Relaxed structures from a DFT study of SiH3N(CH3)2 adsorbed on Si-terminated MnP-type RhSi(011) (axes b < a < c) precovered with 3.8 CH2CHCH2 per nm²

They can include metastable forms and reference structures, such as a clean host or a free molecule. Learned potentials proposed many of the starting structures, and made any amorphous part.

A slab (C20H39NRh48Si49), relaxed in rev-vdW-DF2 with the first 48 atoms held:
157
Lattice="13.2151 0 0 -5.5688 11.9845 0 0 0 27.5" pbc="T T F"
Si 12.645 1.027 6
Si 5.431 1.414 6
Si 7.949 4.023 6
Si 0.735 4.41 6
Si 3.253 7.019 6
Si 9.255 7.406 6
Si -1.443 10.016 6
Si 4.559 10.403 6
Rh 10.353 0.718 6.726
Rh 1.421 2.201 6.726
Rh 5.657 3.714 6.726
Rh 9.94 5.197 6.726
Rh 0.961 6.71 6.726
Rh 5.244 8.194 6.726
Rh -3.735 9.707 6.726
Rh 0.548 11.19 6.726
Rh 3.475 0.243 6.992
Rh 7.711 1.756 6.992
Rh -1.221 3.239 6.992
Rh 3.015 4.752 6.992
Rh 7.298 6.235 6.992
Rh -1.681 7.748 6.992
Rh 2.602 9.231 6.992
Rh 6.838 10.744 6.992
Si 3.701 2.543 7.718
Si 9.702 2.93 7.718
Si -0.995 5.539 7.718
Si 5.006 5.926 7.718
Si 7.524 8.535 7.718
Si 0.31 8.922 7.718
Si 2.828 11.531 7.718
Si -4.386 11.918 7.718
Si 0.161 2.173 8.795
Si 6.162 2.559 8.795
Si 8.68 5.169 8.795
Si 1.466 5.556 8.795
Si 3.984 8.165 8.795
Si -3.23 8.552 8.795
Si -0.712 11.161 8.795
Si 5.289 11.548 8.795
Rh 6.848 0.35 9.521
Rh 11.084 1.863 9.521
Rh 2.152 3.346 9.521
Rh 6.388 4.859 9.521
Rh -2.544 6.343 9.521
Rh 1.692 7.856 9.521
Rh 5.975 9.339 9.521
Rh -3.004 10.852 9.521
Rh 4.246 1.393 9.695
Rh -0.463 4.39 9.707
Rh 8.06 7.386 9.714
Rh -0.956 8.922 9.712
Rh 3.363 10.387 9.708
Rh 7.562 11.917 9.717
Rh 8.446 2.944 9.752
Rh 3.753 5.949 9.8
Si 1.957 1.075 10.442
Si 9.095 0.725 10.504
Si 4.409 3.722 10.484
Si 10.438 4.084 10.536
Si -0.287 6.707 10.462
Si 5.777 7.089 10.483
Si 8.241 9.71 10.472
Si 1.077 10.067 10.467
Si 5.708 0.383 11.725
Si 11.639 0.796 11.706
Si 0.979 3.382 11.695
Si 6.981 3.782 11.707
Si 9.481 6.35 11.694
Si 2.229 6.797 11.665
Si 4.782 9.408 11.671
Si -2.431 9.776 11.714
Rh 3.342 0.144 12.148
Rh -1.366 3.165 12.185
Rh 7.104 6.165 12.214
Rh -1.672 7.54 12.198
Rh 2.44 9.148 12.181
Rh 6.856 10.548 12.225
Rh 7.74 1.56 12.28
Rh 2.997 4.534 12.34
Rh 0.697 1.094 12.383
Rh 5.012 2.555 12.366
Rh 0.332 5.574 12.397
Rh 8.851 8.564 12.411
Rh -0.179 10.088 12.411
Rh 4.124 11.57 12.433
Rh 9.186 4.102 12.645
Rh 4.468 7.108 12.624
Si 2.714 2.216 13.23
Si 6.618 8.342 13.201
Si 10.001 1.88 13.349
Si 5.261 4.873 13.258
Si -1.883 5.311 13.264
Si 0.494 7.906 13.282
Si -4.128 10.919 13.257
Si 1.828 11.267 13.289
H 3.364 6.805 13.806
H 8.752 6.127 14.462
C 3.123 4.34 14.6
C 9.268 5.206 14.746
H 7.415 4.116 14.809
Si 4.338 7.963 14.797
C 2.464 3.022 14.94
C 8.501 4.06 14.9
H 2.558 5.224 14.92
H 11.619 1.017 14.967
C 4.605 4.423 14.993
H -1.768 8.765 14.968
H 3.682 9.286 14.984
C 10.737 1.659 15.134
H 1.375 3.121 15.079
C 10.712 5.378 15.083
N 6.134 8.405 15.101
H 5.894 10.511 15.114
C -3.764 10.869 15.145
C 0.815 7.65 15.171
C 1.626 11.374 15.2
H 6.839 1.562 15.321
H 4.984 3.439 15.312
H 0.935 6.557 15.322
H -2.676 10.984 15.28
H 11.151 2.658 15.359
H 6.744 6.394 15.412
H 1.81 8.079 15.395
H 8.886 3.221 15.472
H -4.014 9.845 15.482
H 0.062 0.182 15.578
C 6.438 0.591 15.641
H -2.284 6.34 15.564
H 1.149 10.452 15.567
H 2.665 11.401 15.579
H -2.092 4.557 15.688
H 2.895 2.503 15.809
H 4.778 5.142 15.81
C 6.218 9.712 15.795
C 6.843 7.373 15.898
C -4.508 11.899 15.939
H 4.05 7.178 16.046
H 7.91 7.632 15.965
C -1.358 8.68 15.979
H 7.249 9.897 16.118
C -0.143 8.172 16.199
C 9.949 1.168 16.31
C 5.302 0.562 16.35
H 8.899 1.471 16.383
H 4.784 1.478 16.637
H 5.563 9.701 16.681
H -0.707 11.599 16.67
H -1.984 9.021 16.807
H 6.413 7.325 16.911
C 1.515 0.531 17.035
H 0.213 8.108 17.237
H 11.485 0.102 17.324
C 10.44 0.424 17.306
H 2.505 0.319 17.445
H 0.91 1.276 17.555
H 9.814 0.126 18.15

A slab (C20H39NRh48Si49), relaxed in rev-vdW-DF2 with the first 48 atoms held:
157
Lattice="13.2151 0 0 -5.5688 11.9845 0 0 0 27.5" pbc="T T F"
Si 12.645 1.027 6
Si 5.431 1.414 6
Si 7.949 4.023 6
Si 0.735 4.41 6
Si 3.253 7.019 6
Si 9.255 7.406 6
Si -1.443 10.016 6
Si 4.559 10.403 6
Rh 10.353 0.718 6.726
Rh 1.421 2.201 6.726
Rh 5.657 3.714 6.726
Rh 9.94 5.197 6.726
Rh 0.961 6.71 6.726
Rh 5.244 8.194 6.726
Rh -3.735 9.707 6.726
Rh 0.548 11.19 6.726
Rh 3.475 0.243 6.992
Rh 7.711 1.756 6.992
Rh -1.221 3.239 6.992
Rh 3.015 4.752 6.992
Rh 7.298 6.235 6.992
Rh -1.681 7.748 6.992
Rh 2.602 9.231 6.992
Rh 6.838 10.744 6.992
Si 3.701 2.543 7.718
Si 9.702 2.93 7.718
Si -0.995 5.539 7.718
Si 5.006 5.926 7.718
Si 7.524 8.535 7.718
Si 0.31 8.922 7.718
Si 2.828 11.531 7.718
Si -4.386 11.918 7.718
Si 0.161 2.173 8.795
Si 6.162 2.559 8.795
Si 8.68 5.169 8.795
Si 1.466 5.556 8.795
Si 3.984 8.165 8.795
Si -3.23 8.552 8.795
Si -0.712 11.161 8.795
Si 5.289 11.548 8.795
Rh 6.848 0.35 9.521
Rh 11.084 1.863 9.521
Rh 2.152 3.346 9.521
Rh 6.388 4.859 9.521
Rh -2.544 6.343 9.521
Rh 1.692 7.856 9.521
Rh 5.975 9.339 9.521
Rh -3.004 10.852 9.521
Rh 4.227 1.385 9.732
Rh -0.467 4.387 9.704
Rh 8.058 7.379 9.711
Rh 3.353 10.386 9.736
Rh 7.566 11.915 9.713
Rh 8.447 2.947 9.757
Rh 3.748 5.951 9.807
Rh -0.928 8.95 9.759
Si 9.1 0.733 10.504
Si 1.947 1.069 10.474
Si 4.39 3.732 10.481
Si 10.439 4.083 10.542
Si -0.295 6.708 10.451
Si 5.795 7.082 10.451
Si 8.239 9.709 10.459
Si 1.094 10.06 10.52
Si 5.711 0.397 11.622
Si 2.168 6.806 11.641
Si 4.758 9.409 11.648
Si 11.654 0.798 11.696
Si 0.962 3.379 11.682
Si 6.968 3.787 11.7
Si 9.448 6.34 11.689
Si -2.47 9.74 11.682
Rh -1.375 3.158 12.192
Rh 7.069 6.157 12.223
Rh -1.709 7.518 12.177
Rh 6.825 10.538 12.194
Rh 3.407 0.086 12.321
Rh 7.717 1.566 12.282
Rh 2.432 9.115 12.301
Rh 0.706 1.055 12.419
Rh 4.986 2.57 12.356
Rh 2.969 4.568 12.447
Rh 0.293 5.56 12.384
Rh 8.803 8.541 12.391
Rh 4.131 11.578 12.433
Rh 4.427 7.12 12.505
Rh -0.24 10.073 12.505
Rh 9.163 4.094 12.641
Si 2.65 2.251 13.196
Si 6.546 8.345 13.197
Si 1.872 11.315 13.219
Si 10.019 1.889 13.329
Si 5.269 4.868 13.279
Si -1.928 5.309 13.265
H 3.276 6.08 13.291
Si 0.462 7.853 13.328
Si -4.187 10.846 13.275
C 4.311 0.16 14.351
H 4.815 1.131 14.485
H 8.642 6.104 14.474
C -0.326 11.036 14.501
Si 4.06 8.19 14.553
C 3.112 4.269 14.69
C 9.19 5.197 14.748
H 7.375 4.049 14.813
C 8.462 4.027 14.905
H -0.758 10.108 14.908
H 3.421 0.106 14.982
H 11.515 0.945 15.047
C 2.525 2.903 14.975
C 4.595 4.443 15.032
N 5.9 8.475 15.041
H 3.584 9.546 14.97
C 1.067 11.363 14.955
C 10.617 1.581 15.143
H 2.501 5.093 15.075
C 10.632 5.404 15.08
H 5.854 10.595 15.064
H 1.451 2.96 15.222
H 1.521 6.73 15.233
C 0.587 7.316 15.207
C -3.911 10.465 15.156
H -0.242 6.601 15.314
H 8.685 9.565 15.309
H -2.872 10.136 15.324
H 5.032 3.504 15.41
H 6.412 6.436 15.354
H 6.708 0.346 15.473
H 10.991 2.554 15.506
H 8.872 3.202 15.479
H -2.403 6.385 15.543
H 1.505 10.572 15.577
H 11.054 4.608 15.712
H 3.618 7.301 15.685
H 3.045 2.345 15.769
H 4.732 5.218 15.802
C 6.021 9.764 15.765
H 0.301 0.059 15.9
H 8.578 1.138 15.914
C 6.46 7.392 15.888
C 9.643 0.994 16.126
H 7.515 7.613 16.115
C -4.304 11.555 16.098
H 7.012 9.856 16.224
C 0.571 8.292 16.325
H 1.526 8.783 16.551
H 5.26 9.807 16.558
H 5.896 7.321 16.831
H -1.47 8.131 16.902
C 1.995 0.009 17.13
C -0.498 8.602 17.071
C 9.972 0.331 17.238
H -2.602 11.552 17.369
H 11.015 0.157 17.516
H 1.651 0.826 17.766
H -0.439 9.335 17.877
H 3.64 11.929 17.917

A slab (C20H39NRh48Si49), relaxed in rev-vdW-DF2 with the first 48 atoms held:
157
Lattice="13.2151 0 0 -5.5688 11.9845 0 0 0 27.5" pbc="T T F"
Si 12.645 1.027 6
Si 5.431 1.414 6
Si 7.949 4.023 6
Si 0.735 4.41 6
Si 3.253 7.019 6
Si 9.255 7.406 6
Si -1.443 10.016 6
Si 4.559 10.403 6
Rh 10.353 0.718 6.726
Rh 1.421 2.201 6.726
Rh 5.657 3.714 6.726
Rh 9.94 5.197 6.726
Rh 0.961 6.71 6.726
Rh 5.244 8.194 6.726
Rh -3.735 9.707 6.726
Rh 0.548 11.19 6.726
Rh 3.475 0.243 6.992
Rh 7.711 1.756 6.992
Rh -1.221 3.239 6.992
Rh 3.015 4.752 6.992
Rh 7.298 6.235 6.992
Rh -1.681 7.748 6.992
Rh 2.602 9.231 6.992
Rh 6.838 10.744 6.992
Si 3.701 2.543 7.718
Si 9.702 2.93 7.718
Si -0.995 5.539 7.718
Si 5.006 5.926 7.718
Si 7.524 8.535 7.718
Si 0.31 8.922 7.718
Si 2.828 11.531 7.718
Si -4.386 11.918 7.718
Si 0.161 2.173 8.795
Si 6.162 2.559 8.795
Si 8.68 5.169 8.795
Si 1.466 5.556 8.795
Si 3.984 8.165 8.795
Si -3.23 8.552 8.795
Si -0.712 11.161 8.795
Si 5.289 11.548 8.795
Rh 6.848 0.35 9.521
Rh 11.084 1.863 9.521
Rh 2.152 3.346 9.521
Rh 6.388 4.859 9.521
Rh -2.544 6.343 9.521
Rh 1.692 7.856 9.521
Rh 5.975 9.339 9.521
Rh -3.004 10.852 9.521
Rh 4.234 1.394 9.716
Rh 3.743 5.917 9.703
Rh 8.058 7.386 9.717
Rh -0.949 8.929 9.722
Rh 3.376 10.402 9.743
Rh 7.56 11.923 9.708
Rh 8.459 2.971 9.755
Rh -0.454 4.415 9.77
Si 5.762 7.076 10.447
Si 9.102 0.743 10.455
Si 1.937 1.078 10.478
Si 4.448 3.668 10.498
Si -0.261 6.706 10.525
Si 8.248 9.713 10.46
Si 1.06 10.076 10.474
Si 10.468 4.076 10.552
Si 5.636 0.458 11.711
Si 11.636 0.816 11.701
Si 0.903 3.399 11.706
Si 6.975 3.74 11.656
Si 9.484 6.39 11.674
Si 2.203 6.77 11.664
Si 4.785 9.365 11.684
Si -2.448 9.819 11.723
Rh 2.989 4.529 12.147
Rh 3.301 0.189 12.205
Rh 7.722 1.528 12.195
Rh 7.1 6.152 12.191
Rh -1.651 7.6 12.207
Rh 2.418 9.135 12.168
Rh 6.848 10.557 12.18
Rh -1.43 3.162 12.296
Rh 0.667 1.127 12.436
Rh 4.473 7.132 12.39
Rh 8.822 8.569 12.399
Rh 4.124 11.501 12.407
Rh -0.186 10.165 12.456
Rh 9.154 4.124 12.621
Rh 0.309 5.55 12.612
Rh 5.012 2.614 12.664
Si 5.156 4.97 12.957
Si 6.54 8.324 13.238
Si 1.854 11.281 13.236
Si 9.898 1.89 13.254
Si 2.651 2.292 13.283
Si -1.983 5.419 13.284
Si 0.517 8.017 13.273
Si -4.192 10.904 13.278
H 2.33 5.866 14.513
H 7.654 5.708 14.619
H 5.235 0.638 14.75
H 0.906 3.868 14.745
C 8.075 4.7 14.662
C 1.264 5.998 14.731
C 4.041 11.713 14.685
C 5.476 1.7 14.831
H 7.366 3.882 14.803
C 0.473 4.861 14.842
H 4.768 10.899 14.787
C 10.105 1.092 15.016
H 6.53 1.945 14.969
C 9.419 4.543 14.955
C 10.395 5.666 15.011
H 9.9 6.649 14.972
C 2.62 11.36 15.022
C 4.498 2.624 15.125
C 0.82 7.387 15.07
H 11.183 1.108 15.245
C 3.036 2.332 15.181
C 6.273 8.358 15.172
C -4.006 10.812 15.202
H 9.774 3.583 15.332
H 4.09 8.193 15.311
H 4.809 3.634 15.408
H -0.47 4.908 15.38
H -1.822 11.044 15.396
H 6.26 9.421 15.465
H 2.54 10.353 15.463
H -4.246 11.838 15.537
H 2.832 1.336 15.6
H -0.136 7.395 15.617
C 5.021 7.666 15.562
H 7.163 7.891 15.631
H 1.576 7.962 15.624
H 8.426 10.143 15.593
H 7.702 0.11 15.684
C -2.66 10.389 15.669
H 9.536 1.586 15.821
H 2.481 3.083 15.758
H -2.175 5.627 15.901
C 4.938 6.447 16.122
H 3.972 5.991 16.349
C -2.396 9.266 16.348
H 0.025 1.669 16.361
H 5.835 5.887 16.404
H -3.19 8.573 16.638
H -1.378 9.011 16.647
H -1.372 3.483 17.218
Si -0.301 2.501 17.566
H 1.949 5.317 17.932
H 0.17 5.295 17.964
N 1.079 3.397 18.081
H 3.176 3.127 18.207
H 2.216 1.634 18.318
C 1.068 4.817 18.379
H 12.39 1.552 18.604
C 2.238 2.696 18.607
H 1.092 5.013 19.469
H 2.288 2.748 19.713

A slab (C18H30Rh48Si48), relaxed in rev-vdW-DF2 with the first 48 atoms held:
144
Lattice="13.2151 0 0 -5.5688 11.9845 0 0 0 27.5" pbc="T T F"
Si 12.645 1.027 6
Si 5.431 1.414 6
Si 7.949 4.023 6
Si 0.735 4.41 6
Si 3.253 7.019 6
Si 9.255 7.406 6
Si -1.443 10.016 6
Si 4.559 10.403 6
Rh 10.353 0.718 6.726
Rh 1.421 2.201 6.726
Rh 5.657 3.714 6.726
Rh 9.94 5.197 6.726
Rh 0.961 6.71 6.726
Rh 5.244 8.194 6.726
Rh -3.735 9.707 6.726
Rh 0.548 11.19 6.726
Rh 3.475 0.243 6.992
Rh 7.711 1.756 6.992
Rh -1.221 3.239 6.992
Rh 3.015 4.752 6.992
Rh 7.298 6.235 6.992
Rh -1.681 7.748 6.992
Rh 2.602 9.231 6.992
Rh 6.838 10.744 6.992
Si 3.701 2.543 7.718
Si 9.702 2.93 7.718
Si -0.995 5.539 7.718
Si 5.006 5.926 7.718
Si 7.524 8.535 7.718
Si 0.31 8.922 7.718
Si 2.828 11.531 7.718
Si -4.386 11.918 7.718
Si 0.161 2.173 8.795
Si 6.162 2.559 8.795
Si 8.68 5.169 8.795
Si 1.466 5.556 8.795
Si 3.984 8.165 8.795
Si -3.23 8.552 8.795
Si -0.712 11.161 8.795
Si 5.289 11.548 8.795
Rh 6.848 0.35 9.521
Rh 11.084 1.863 9.521
Rh 2.152 3.346 9.521
Rh 6.388 4.859 9.521
Rh -2.544 6.343 9.521
Rh 1.692 7.856 9.521
Rh 5.975 9.339 9.521
Rh -3.004 10.852 9.521
Rh 4.244 1.394 9.715
Rh -0.464 4.395 9.713
Rh 3.737 5.921 9.735
Rh 8.063 7.384 9.705
Rh -0.962 8.923 9.713
Rh 3.366 10.391 9.715
Rh 7.564 11.922 9.722
Rh 8.447 2.941 9.753
Si 5.777 7.066 10.43
Si 9.098 0.722 10.529
Si 1.957 1.071 10.47
Si 4.428 3.708 10.488
Si 10.431 4.091 10.54
Si -0.289 6.718 10.474
Si 8.254 9.71 10.463
Si 1.075 10.067 10.46
Si 5.687 0.412 11.71
Si 11.633 0.806 11.694
Si 0.95 3.398 11.679
Si 6.979 3.773 11.709
Si 9.496 6.359 11.703
Si 2.236 6.843 11.705
Si 4.737 9.457 11.664
Si -2.458 9.791 11.718
Rh 3.32 0.169 12.203
Rh -1.375 3.188 12.193
Rh 2.975 4.596 12.245
Rh 7.121 6.14 12.191
Rh -1.67 7.559 12.224
Rh 2.431 9.176 12.197
Rh 6.848 10.549 12.207
Rh 7.735 1.567 12.291
Rh 0.689 1.119 12.414
Rh 4.997 2.589 12.438
Rh 0.322 5.601 12.408
Rh 4.516 7.152 12.377
Rh 8.831 8.57 12.407
Rh -0.203 10.107 12.386
Rh 4.111 11.596 12.485
Rh 9.179 4.114 12.657
Si 6.538 8.304 13.012
Si 2.697 2.299 13.25
Si 5.204 4.93 13.205
Si 10.03 1.926 13.346
Si -1.892 5.328 13.288
Si 0.508 7.942 13.296
Si -4.157 10.922 13.279
Si 1.801 11.269 13.288
C 2.969 4.616 14.48
H 8.698 6.114 14.564
H 2.239 5.41 14.665
H 7.373 4.086 14.82
C 9.226 5.178 14.78
H 5.685 10.752 14.794
H 11.789 1.278 14.872
C 2.469 3.245 14.901
C 8.46 4.026 14.899
C 4.374 5.021 14.929
H -1.85 8.518 15.006
C 10.732 1.484 15.117
H 1.384 3.261 15.099
C 10.68 5.316 15.101
C 1.249 11.413 15.147
C 0.878 7.807 15.185
C -3.939 10.711 15.185
H 4.414 0.791 15.323
H 4.398 6.075 15.259
H 1.863 8.291 15.332
H 0.356 10.787 15.282
C 6.54 0.85 15.423
C 5.312 1.402 15.443
H 8.85 3.163 15.436
H 1.057 6.734 15.396
H -4.263 9.678 15.404
H -2.859 10.784 15.396
C 4.824 11 15.422
H 7.405 1.508 15.551
H 5.18 2.463 15.64
H 11.088 4.442 15.631
C 10.068 0.291 15.699
H 4.78 4.397 15.74
H -2.299 6.235 15.655
H 10.712 2.347 15.798
H 2.978 2.829 15.782
H 4.26 10.158 15.83
H 2.066 11.004 15.76
H 7.41 11.616 15.927
C -1.39 8.608 15.996
C -4.715 11.691 15.992
C -0.101 8.322 16.198
H 9.211 0.483 16.354
C 1.384 0.645 16.784
H -2.027 8.946 16.816
H 2.466 0.743 16.909
H 0.303 8.444 17.211
H 0.755 1.339 17.346
